{"compound": "substitutional Ta at a top-layer Al site of the Al/Co-terminated CoAl(110) surface", "method": "rev-vdW-DF2", "Ta height above the topmost atoms of the clean surface [Å]": -0.01, "off-site relaxation distance of tantalum [Å]": 0.01, "nearest-neighbor Ta–Co distance [Å]": 2.47, "nearest-neighbor Ta–Al distance [Å]": 2.88, "Bader charge on Ta [e]": 0.82, "maximum displacement of the host atoms [Å]": 0.09}
{"compound": "single Ta dopant replacing a host atom 2.1 Å under the Mo(110) surface", "method": "rev-vdW-DF2", "Ta height above the topmost atoms of the clean surface [Å]": -2.13, "off-site relaxation distance of tantalum [Å]": 0.00, "nearest-neighbor Ta–Mo distance [Å]": 2.70, "Bader charge on Ta [e]": 0.57, "maximum displacement of the host atoms [Å]": 0.05}
{"compound": "one Ta atom filling a single Si vacancy in the top atomic layer of the Si-terminated (111) facet of CoSi2", "system": "Ta relaxes off the site", "method": "rev-vdW-DF2", "Ta height above the topmost atoms of the clean surface [Å]": -2.01, "off-site relaxation distance of tantalum [Å]": 2.01, "nearest-neighbor Ta–Si distance [Å]": 2.50, "nearest-neighbor Ta–Co distance [Å]": 2.58, "Bader charge on Ta [e]": 0.96, "maximum displacement of the host atoms [Å]": 0.38}
{"compound": "Ta-doped stepped Ru(10-15) (one dopant atom on the Ru site 3.9 Å below the surface)", "method": "rev-vdW-DF2", "Ta height above the topmost atoms of the clean surface [Å]": -3.84, "off-site relaxation distance of tantalum [Å]": 0.05, "nearest-neighbor Ta–Ru distance [Å]": 2.67, "Bader charge on Ta [e]": 1.25, "maximum displacement of the host atoms [Å]": 0.08}
{"compound": "Ta_Sc in Al3Sc(111) (Al/Sc-terminated, site depth 4.9 Å)", "method": "rev-vdW-DF2", "Ta height above the topmost atoms of the clean surface [Å]": -4.94, "off-site relaxation distance of tantalum [Å]": 0.02, "nearest-neighbor Ta–Al distance [Å]": 2.87, "Bader charge on Ta [e]": -0.50, "maximum displacement of the host atoms [Å]": 0.06}
{"compound": "one Ta atom filling a single Si vacancy in the top atomic layer of the Si-terminated (110) facet of Mo3Si", "method": "rev-vdW-DF2", "Ta height above the topmost atoms of the clean surface [Å]": 0.23, "off-site relaxation distance of tantalum [Å]": 0.24, "nearest-neighbor Ta–Mo distance [Å]": 2.64, "Bader charge on Ta [e]": 0.27, "maximum displacement of the host atoms [Å]": 0.08}
{"compound": "tantalum replacing one molybdenum atom 2.3 Å below the tetragonal MoSi2(110) surface terminated by molybdenum and silicon", "method": "rev-vdW-DF2", "Ta height above the topmost atoms of the clean surface [Å]": -2.25, "off-site relaxation distance of tantalum [Å]": 0.06, "nearest-neighbor Ta–Si distance [Å]": 2.64, "nearest-neighbor Ta–Mo distance [Å]": 3.16, "Bader charge on Ta [e]": 0.76, "maximum displacement of the host atoms [Å]": 0.10}
{"compound": "Al-terminated Al3Ta(110) slab with Ta substituted at one Al site 5.3 Å below the surface", "method": "rev-vdW-DF2", "Ta height above the topmost atoms of the clean surface [Å]": -5.29, "off-site relaxation distance of tantalum [Å]": 0.05, "nearest-neighbor Ta–Al distance [Å]": 2.76, "r(Ta–Ta) to the nearest neighbouring Ta atom [Å]": 2.84, "Bader charge on Ta [e]": -0.27, "maximum displacement of the host atoms [Å]": 0.11}